Simulation summary

* full-Heusler Ba2AuSb, neutral Au(Sb), cell size N_atoms = 32: PBEsol+D3(BJ) (remark: doubtful) net magnetic moment of the simulation cell (spin only) 2 μB
* Pd4Ag3Ga (I4/mmm, no. 139), (100) facet, 4.2 Å thick film: DFT-HSE06 (remark: doubtful) WF 4.6 eV
* Zr2CrZn (P4/mmm), Ti substituting for Cr, 1 in 8: DFT-PBEsol substitution energy -0.2 eV
* Al5GaP4As2 (Cm): MVS (remark: doubtful) effective mass of electrons 0.33 mₑ
* YMnGeO5 (P-1, no. 2), Sb(Ge), 1 in every 4 substituted: DFT-HSE06 computed widest gap in the density of states around EF 2.746 eV, computed E_gap (HOMO-LUMO) 2.746 eV, net magnetic moment of the simulation cell (spin only) 1 μB, maximum atom-resolved spin moment 4.326 μB
* La2Ni2Ga (C2/c, no. 15): DFT-r2SCAN DOS within ~0.2 eV of EF 0.671 states/eV per atom
* MgY2Ag (Fm-3m, no. 225), Cu(Ag), 1 in every 8 substituted: rVV10 substitution energy 0.3 eV
* VCrIr6 (P-6m2, no. 187), neutral Vac(Ir) (site 1 of 2), cell size N_atoms = 24: SCAN DOS within ~0.4 eV of EF 0.639 states/eV per atom